DFT results

With r2SCAN+rVV10, we obtain for the reaction O-H* + Ge2H6 → O-GeH3* + GeH4 (first ligand exchange; GeH3 = germyl) on OH-terminated α-cristobalite SiO2(101) with 4.9 OH nm⁻² as single silanols (1.63 nm² surface cell) a zero-point correction to the activation barrier (from the adsorbed state) of -0.05 eV, a zero-point correction to the transition-state energy (relative to the separated reactants) of -0.03 eV, a zero-point correction to the adsorption energy before reaction of 0.02 eV and a zero-point correction to the reaction energy (from the separated reactants to the separated products) of -0.06 eV.
Calculations on the etch step (*Ge)(*GeH)2Ge(OCH3) + HCl(g) → (*Ge)(*GeH)GeCl(OCH3) + *GeH2 (HCl breaking the Ge-Ge chain bond) on (110)-oriented germanium in which every top surface atom carries one H atom (1.36 nm² supercell) with r2SCAN+rVV10 yield a zero-point correction to the activation barrier (from the adsorbed state) of -0.08 eV, a zero-point correction to the transition-state energy (relative to the separated reactants) of -0.03 eV, a zero-point correction to the adsorption energy before reaction of 0.05 eV and a zero-point correction to the reaction energy (from the separated reactants to the product) of 0.05 eV.